1. tetragonal Te1 Zn1 [I-4m2, No. 119], neutral Zn vacancy, (001)-oriented, in-plane biaxial strain of -1%, supercell size 32 atoms: LDA net spin moment of the cell 0.000 μB, largest spin moment on one atom 0.000 μB
2. rhombohedral ordered KCl$_{0.8}$Br$_{0.2}$ [R-3m, No. 166], substitutional Sr impurity at the K site (site 2 of 3), 6.67% Sr substitution: PBE+D3(BJ) (remark: doubtful: the moment doesn't fit the electron count, so bands are partly filled on this k-mesh) net spin moment of the cell 0.553 μB, largest spin moment on one atom 0.043 μB
3. ordered inverse spinel Zn$_{2}$TiO$_{4}$, neutral H in an interstitial position, supercell of 28 atoms: PBEsol net spin moment of the cell 0.925 μB, largest spin moment on one atom 0.250 μB
4. hexagonal As1 I2 Sr2 Tl1 [P-6m2, No. 187], neutral As vacancy, +0.75% biaxial epitaxial strain on (0001) (ordered-phase indexing), 24-atom simulation cell: PBE (remark: doubtful) net spin moment of the cell 1 μB
5. trigonal ordered In$_{0.25}$Ga$_{0.75}$S [P3m1, No. 156], substitutional As impurity at the S site (site 2 of 4), 1 of 16 replaced: LDA (remark: doubtful) net spin moment of the cell 0.001 μB, largest spin moment on one atom 0.000 μB
6. TiO2-II [Pbcn], Nb substituting for Ti, 25% Nb: PBEsol net spin moment of the cell 0.992 μB, largest spin moment on one atom 0.289 μB
7. rhombohedral S3 Sn1 Zn1 [R3c, No. 161], neutral Zn-on-Sn antisite defect, supercell of 30 atoms: PBEsol+D3(BJ) (remark: doubtful: the moment doesn't fit the electron count, so bands are partly filled on this k-mesh) net spin moment of the cell 1.457 μB, largest spin moment on one atom 0.108 μB
8. Nb2O5, neutral Nb vacancy (5-fold site) in a sheet, 28-atom cell: PBE (remark: doubtful: the moment doesn't fit the electron count, so bands are partly filled on this k-mesh) net spin moment of the cell 2.408 μB, largest spin moment on one atom 0.586 μB